First-principles data

Al3Ir2Ta (P4/mmm, No. 123) | GGA-PBEsol | formation energy from the elements: -0.71 eV atom⁻¹